Calculated properties

Ni13CoGe2 (P-6m2) was studied in r2SCAN, where its density of states N(E) averaged over approximately E_F ± 0.4 eV equals 1.025 states/eV per atom, its spin polarization near the Fermi level equals -62.10 % and its max. atomic spin moment m_s equals 2.118 μ_B.